First-principles data

compound & symmetry & method & result \\
\hline
CrWO$_{4}$ & No. 7 & r2SCAN+U & formation enthalpy -2.21 eV/atom \\
Sc$_{8}$RhGa$_{2}$ & No. 12 & r2SCAN & bulk modulus B$_{0}$ 74 GPa \\